r²SCAN gives a P-on-Te substitution (next to 5 Pb and 1 Sn) in Pb3Sn2HgTe6 (space group No. 6) (substitution level 1/12) (remark: doubtful: the cells may differ in a second way, such as a distortion that only some of them made, so their differences needn't come from the stated change) a substitution energy E_sub of 1.25 eV.

MS0 predicts that a Pb-on-Ta substitution in TaMo2CrN2 (space group No. 99) (substitution level 1/4) (remark: doubtful: it includes the strain energy of another functional's geometry) has a substitution energy E_sub of 6.55 eV.

HSE06 predicts that a Re-on-Sn substitution in strontium orthostannate (space group No. 64) (substitution level 1/4) has a substitution energy E_sub of 0.82 eV.

r²SCAN gives a Cd-on-Au substitution in K3NaAu2Sb2 (space group No. 6) (substitution level 1/8) (remark: doubtful) a substitution energy E_sub of 0.88 eV.